{"compound": "CH3CH(CH3)OH* dissociation to CH3CH(CH2)OH* + H* on C6H6/Mo(110) with 1.7 C6H6 species/nm²", "system": "1.75 nm² cell", "method": "rev-vdW-DF2", "remark": "this method missed its lab check on clean surfaces' barriers; any barrier to entering the layer is left out", "energy of the transition state relative to the gas-phase reactant [eV]": 0.11}